Calculations on MoIr5Al4 in P4/mmm with r²SCAN (remark: doubtful) yield an average DOS within approximately ±0.4 eV of the Fermi level of 0.263 states/eV per atom.
With HSE12s, we obtain for a neutral iridium monovacancy (site 1 of 3) in Sr2MgIr4Ge3 in P-4m2 (30-atom cell) an average DOS within approximately ±0.4 eV of the Fermi level of 0.358 states/eV per atom.
With MS1, we obtain for a nickel substitutional on palladium in Ca4PdAg in P4/mcc (1 in 4) an average DOS within approximately ±0.4 eV of the Fermi level of 0.650 states/eV per atom.
Calculations on a cadmium substitutional on indium (5-fold site) in Ba2Au4In3Sb in C222 (1 in 9) with r2SCAN+rVV10 yield an average DOS within approximately ±0.4 eV of the Fermi level of 0.481 states/eV per atom.
Calculations on PtAu4Ag in Cmc21 with LDA yield an average DOS within approximately ±0.4 eV of the Fermi level of 0.362 states/eV per atom.
Calculations on a palladium substitutional on silicon in dihafnium silicide (Hf2Si) in I4/mcm (25% Pd) with LAK yield an average DOS within approximately ±0.4 eV of the Fermi level of 0.614 states/eV per atom.
Calculations on a nickel substitutional on aluminum in Pt2CuAl in P4/mmm (1 in 8) with BEEF-vdW yield an average DOS within approximately ±0.4 eV of the Fermi level of 0.409 states/eV per atom.
With PBEsol, we obtain for a neutral Ti vacancy (next to 1 Pd, 4 Rh and 9 Ti) in Ti4RhPd in P4/mmm (54-atom cell) an average DOS within approximately ±0.4 eV of the Fermi level of 0.819 states/eV per atom.
With r2SCAN+SOC, we obtain for CuTi2Sb3 in P-4m2 an average DOS within approximately ±0.4 eV of the Fermi level of 0.671 states/eV per atom.
Calculations on K substituting for Sr in SrAgSi in P63/mmc (1 in 8) with optB88-vdW yield an average DOS within approximately ±0.4 eV of the Fermi level of 0.716 states/eV per atom.
Calculations on a silicon substitutional on germanium in La3GeSe2 in C2/m (1 in 5) with HSE06 yield an average DOS within approximately ±0.4 eV of the Fermi level of 0.287 states/eV per atom.
Calculations on a neutral Co vacancy in Hf2FeIr2CoGa2 in P-4m2 (32-atom cell) with r²SCAN (remark: doubtful: the run may have ended in a false, metastable or unconverged electronic or spin state) yield an average DOS within approximately ±0.4 eV of the Fermi level of 0.433 states/eV per atom, a near-EF spin polarization of 0.19 %, a total magnetic moment per cell of 9.344 Bohr magnetons and a maximum local spin moment of 2.320 Bohr magnetons.